Simulation summary

As measured, ZnS (hexagonal, P63mc) has a linear thermal expansion coefficient of 6.5 10⁻⁶/K (in the basal plane) and a linear thermal expansion coefficient of 4.6 10⁻⁶/K (along c). With r²SCAN, we obtain for 8H-ZnS a linear thermal expansion coefficient α_a at room temperature of 7.1 ppm/°C, a linear thermal expansion coefficient α_b at room temperature of 7.1 ppm/°C and a c-axis CTE at room temperature of 7.1 ppm/°C.

Calculations on RhSbSe [P2_13] (600 K) with r²SCAN yield a 50% thermal conductivity accumulation frequency of 67 cm⁻¹ and a 90% thermal conductivity accumulation frequency of 147 cm⁻¹.

Calculations on PrOs2Si2 [I4/mmm] with r²SCAN yield an ω_p of 4.7 eV, a root-mean-square Fermi velocity of 0.56 ×10⁶ m/s, a ħω_ln of 18 meV, a root-mean-square phonon energy ħω_2 weighted by electron–phonon coupling of 25 meV, a λ⟨ω²⟩ of 180 meV² and a λ-weighted median phonon energy of 16 meV.

With r²SCAN, we obtain for Al17O21N3 [P1] (remark: signs depend on the cell's orientation) a 33 component of the linear electro-optic tensor r of 0.02 pm/V, a 51 component of the linear electro-optic tensor r of -0.02 pm/V, a 61 component of the linear electro-optic tensor r of 0.02 pm/V, a 42 component of the linear electro-optic tensor r of -0.02 pm/V, a 23 component of the linear electro-optic tensor r of 0.02 pm/V and a 13 component of the linear electro-optic tensor r of -0.01 pm/V.

Calculations on hole-type charge carriers in Sc2GeO5 [C2/c] with r2SCAN+SOC yield a 900 K Seebeck coefficient when doped to 1e+18 carriers per cubic centimeter of 747 uV/K, a 900 K Seebeck coefficient when doped to 1e+19 carriers per cubic centimeter of 548 uV/K, a 900 K Seebeck coefficient when doped to 1e+20 carriers per cubic centimeter of 350 uV/K and a 900 K Seebeck coefficient when doped to 1e+21 carriers per cubic centimeter of 152 uV/K.

Calculations on Ca3Al3SbSi2O14 [P321] with r²SCAN yield an ordinary refractive index of 1.717 and a refractive index for polarisation parallel to the c-axis of 1.728.

With r²SCAN, we obtain for Ca4SiP4 [P42/nmc] an rms vibrational amplitude of calcium along a single axis at T = 298 K of 0.098 angstrom, an rms vibrational amplitude of silicon along a single axis at T = 298 K of 0.080 angstrom and an rms vibrational amplitude of phosphorus along a single axis at T = 298 K of 0.090 angstrom.

Calculations on PbSb2O6-type CaSb2O6 (600 K) with r²SCAN yield a phononic part of the thermal conductivity of 6.1 W/(m·K), an isotopically pure κ_ph of 6.2 W/(m·K), a κ_ph with boundary scattering for 100 nm grains of 4.7 W/(m·K), a phonon thermal diffusivity D_ph of 2.2 mm²/s, a volumetric heat capacity at constant volume of 2.84 MJ/(m³ K) and a heat-capacity-weighted anharmonic linewidth-to-frequency ratio in percent of 2.0.

Calculations on Hg2CdS3 [Cmc2_1] with HSE06 yield a high-frequency dielectric constant ε_∞ of 6.67, a refraction index of 2.58, a birefringence δ of 0.015, a sub-bandgap reflectance of 0.195 and an electronic part of the polarisability (α_el) of 23.8 Å³ per formula unit.

Calculations on DyCl3 [Cmcm] (300 K) with r2SCAN+rVV10 yield a median speed of heat-carrying phonons along the highest-κ direction of 2.4 km/s and a τ_median of heat carriers along the axis of largest κ of 11 ps.

Calculations on holes in YAgMgTe3 [P21/m] with HSE06+SOC yield a 900 K Seebeck coefficient when doped to 1e+18 carriers per cubic centimeter of 449 uV/K, a 900 K Seebeck coefficient when doped to 1e+19 carriers per cubic centimeter of 429 uV/K, a 900 K Seebeck coefficient when doped to 1e+20 carriers per cubic centimeter of 248 uV/K and a 900 K Seebeck coefficient when doped to 1e+21 carriers per cubic centimeter of 106 uV/K.

Calculations on holes in Sr2Ca(AsO4)2 [R-3m] with HSE06+SOC yield a 600 K Seebeck coefficient when doped to 1e+18 carriers per cubic centimeter of 810 uV/K, a 600 K Seebeck coefficient when doped to 1e+19 carriers per cubic centimeter of 612 uV/K, a 600 K Seebeck coefficient when doped to 1e+20 carriers per cubic centimeter of 414 uV/K and a 600 K Seebeck coefficient when doped to 1e+21 carriers per cubic centimeter of 222 uV/K.